Calculated properties

Task: estimate the HSE06+SOC result for holes in ZnWN2 (No. 194).
Answer: thermopower S with 1e+18 carriers/cm³ at 600 K 515 μV/K, thermopower S with 1e+19 carriers/cm³ at 600 K 319 μV/K and thermopower S with 1e+20 carriers/cm³ at 600 K 144 μV/K

Task: estimate the r2SCAN+rVV10 and r2SCAN result for SrLaCuSe3 (Cmcm).
Answer: average longitudinal optical (LO) phonon energy 23 meV

Task: estimate the r2SCAN result for carbon (No. 227) (at a temperature of 600 K).
Answer: Λ_median of heat-carrying phonons 120 nm, median speed of heat-carrying phonons 9.6 km/s and median phonon scattering time for heat-carrying modes 11 ps

Q: What does r2SCAN give for TaTeO5 (No. 1) (remark: signs depend on the cell's orientation)?
A: The ionic contribution to the clamped EO tensor element r62 is -8.04 pm/V, the ionic contribution to the clamped EO tensor element r53 is -4.82 pm/V, the ionic contribution to the clamped EO tensor element r21 is -4.11 pm/V, the ionic contribution to the clamped EO tensor element r32 is -4.47 pm/V, the ionic contribution to the clamped EO tensor element r11 is -3.62 pm/V and the ionic contribution to the clamped EO tensor element r31 is -2.44 pm/V.

Q: What does r2SCAN give for copper(II) tungstate (No. 2)?
A: The E_above_hull is 46 meV atom⁻¹, the cohesive energy is 5.62 eV per atom, the volumetric mass density is 7.09 g/cm^3 and the formation energy per atom including spin-orbit coupling is -1.744 eV per atom.
When it is measured, the density is 7.5 g/cm³ (298 K) and the formation enthalpy is -1105 kJ/mol (298 K).

Q: What does r2SCAN give for ZnAl (No. 166)?
A: The Fermi-surface rms of the electron group velocity is 1.47 ×10⁶ m/s, the ħω_ln is 17 meV, the Allen–Dynes root-mean-square phonon frequency ω2 is 24 meV, the Eliashberg function moment 2∫ω α²F(ω) dω is 240 meV², the phonon energy ħω where cumulative λ(ω) reaches λ/2 is 19 meV and the highest phonon energy ħω_max is 42 meV.

Q: What does r2SCAN+SOC give for holes in alpha-potassium tetrabromozincate?
A: The thermopower S with 1e+18 carriers/cm³ at 900 K is 734 μV/K, the thermopower S with 1e+19 carriers/cm³ at 900 K is 536 μV/K, the thermopower S with 1e+20 carriers/cm³ at 900 K is 338 μV/K and the thermopower S with 1e+21 carriers/cm³ at 900 K is 146 μV/K.

Q: What does HSE06+SOC give for ThGa2 (I41/amd)?
A: The a-axis electrical conductivity per relaxation time σ/τ of the undoped material at 300 K is 11 ×10¹⁸ per Ω m s, the a-axis electrical conductivity per relaxation time σ/τ of the undoped material at 600 K is 32 ×10¹⁸ per Ω m s, the a-axis electrical conductivity per relaxation time σ/τ of the undoped material at 900 K is 60 ×10¹⁸ per Ω m s, the intrinsic c-axis conductivity normalised by the relaxation time τ at 300 K is 7.8 ×10¹⁸ per Ω m s, the intrinsic c-axis conductivity normalised by the relaxation time τ at 600 K is 23 ×10¹⁸ per Ω m s and the intrinsic c-axis conductivity normalised by the relaxation time τ at 900 K is 45 ×10¹⁸ per Ω m s.